First-principles data

PBEsol on rescaled r²SCAN geometries predicts that cleavage along a (111) plane doped with Al at Cu sites in Cu [Fm-3m] (Al coverage 6.03 atoms nm⁻² or 1 per 3 primitive 1×1 cells, no net cell charge, cleavage through a 2.06 Å interlayer gap) (remark: not checked against measurements) has a change in the rigid work of separation per Al atom (from the pure crystal's) of -0.25 eV, a peak traction (in rigid separation, estimated at r2SCAN's peak opening) of 22.2 GPa and a relative change in the peak traction (from the pure crystal's, estimated at r2SCAN's peak opening) of -6.4 %.